Calculated properties

## Ni3Si in Pm-3m, no. 221, Ti_Si center
RPBE on r2SCAN geometries results
remark: not checked against measurements
heat of solution of titanium (references: bulk Ti and bulk Si): 0.09 eV

## hydroxylated rutile SnO2(110) with 4.7 terminal OH and 4.7 μ-OH per nm², reaction O-InCl2* + H2O → O-InCl(OH)* + HCl (co-reactant's ligand exchange; following O-H* + InCl3 → O-InCl2* + HCl; the grafted In is bonded to one O and one OH of the surface), 1.29 nm² supercell
r2SCAN+rVV10 results
remark: sensitive to the slab's thickness
zero-point energy correction to the activation energy from the adsorbed state: -0.12 eV
zero-point vibrational contribution to the energy of the activated complex, relative to the separated reactants: -0.05 eV
zero-point vibrational energy (ZPVE) correction to the adsorption energy of the reactant before it reacts: 0.07 eV

## H substituting for O (H_O) in amorphous In2O3 simulated with 150-atom cells, EF = EC, 7 sampled sites capable of trapping electrons
HSE06 (relaxed in HSE06) results
remark: a learned potential made the glass; not checked against measurements
percentage of sites whose stable charge state is +1: 100 %

## amorphous In-Zn oxide (In:Zn = 1:1), O atom (bonded to 1 In and 3 Zn; 3.38 Å from the defect) at an O vacancy (charge +2; the missing O was bonded to 1 In and 2 Zn; nearest metals Zn at 2.0 Å, In at 2.1 Å, Zn at 2.4 Å, Zn at 3.4 Å and Zn at 3.4 Å)
r2SCAN results
remark: such values missed their lab check; a learned potential made the glass; includes a lasting rearrangement of the glass; the sign means little, as η is near 1
¹⁷O quadrupolar coupling constant C_Q: 1.68 MHz
ηQ: 0.95

## Ni-site Pd in amorphous Ni55W45, site average
r2SCAN results
remark: not checked against measurements; a learned potential made the glass; only 2 sites gave a value; sites were chosen for an easy hop of the host's atom
E_bind to an adjacent Ni vacancy (> 0 for attraction): -0.01 eV

## thermal Ir ALD (precursor: Ir(C2H4)2(acac), reactant: O3, substrate: Ir(100)), doses: 10 Pa for 2 s then 100 Pa for 10 s, with 5 s purges, acac: acetylacetonate
a mean-field microkinetic model on r2SCAN+rVV10//rev-vdW-DF2 (worse than guessing on published processes) results
remark: this model missed its lab check; the precursor already loosens a ligand as it lands; the model has no sink for the precursor's carbon, so any that stays limits growth; no sign that the precursor is stable
atomic layer deposition window, upper temperature (scanned 50–400 °C): 400 °C

## isolated Ta adatom on Fe(100)
transition-state theory on RPBE results
remark: the same calculation in r2SCAN+rVV10 missed its lab check on barriers
Γ_hop per path in the easiest direction at 25 °C: 5100 s⁻¹
Γ_hop per path in the easiest direction at 100 °C: 260000 s⁻¹
Γ_hop per path in the easiest direction at 250 °C: 2.2e+07 s⁻¹
Γ_hop per path in the easiest direction at 400 °C: 2.6e+08 s⁻¹

## Pt(111) (clean surface), C atom (in CH3; bonded to 3 H, and to Pt of the surface) of the adsorbed product of the step OMe* → O* + CH3* (earlier: OMe is adsorbed alone), θ = 0.94 nm⁻²
RPBE ΔSCF on r2SCAN+rVV10 geometries results
remark: the program warned about the relaxation's electronic state; the product may have lower forms
C 1s core-level binding energy relative to EF (calibrated against one experimental peak): 283.07 eV

## polar orthorhombic (Pca21) ZrO2 with uncompensated vacancies on 3.12% of the O sites, (111) film at 0% biaxial strain, Zr32O62 cell, uniform polarization reversal through the tetragonal structure
LDA results
remark: the same calculation in r2SCAN+rVV10 missed its lab check; real films switch at far lower fields
intrinsic coercive field from the maximum slope of the switching path, forward: 11.8 MV/cm
homogeneous-switching coercive field from the path's steepest slope, backward: 11.6 MV/cm

## amorphous In-Ga-Zn-O (In:Ga:Zn = 3:1:1), O atom (bonded to 3 In and 1 Zn; 2.51 Å from the defect) at interstitial H (charge -1; as H on metal; nearest metals In at 1.9 Å, In at 2.0 Å, Zn at 2.7 Å, Ga at 2.9 Å and In at 3.4 Å)
LAK on r2SCAN geometries results
remark: such values missed their lab check; a learned potential made the glass; usually not the lowest form at this charge
¹⁷O quadrupolar coupling constant C_Q: 1.00 MHz

## Sr3Ti2O7 member of the Ruddlesden-Popper homologous series, SG I4/mmm, stress = 0, ideal RP axes a ≤ b
LDA results
remark: the same calculation in r2SCAN+rVV10 missed its lab check
soft-mode fraction of the ionic dielectric constant along a: 0.23
soft-mode fraction of the ionic dielectric constant along b: 0.23

## isolated Nb adatom on W(100)
transition-state theory on r2SCAN+rVV10 results
remark: this method missed its lab check on barriers; the slab's magnetism may be an artefact
Γ_hop per path in the easiest direction at 25 °C: 2.8e-14 s⁻¹
Γ_hop per path in the easiest direction at 100 °C: 5.1e-09 s⁻¹
Γ_hop per path in the easiest direction at 250 °C: 0.0050 s⁻¹
Γ_hop per path in the easiest direction at 400 °C: 10 s⁻¹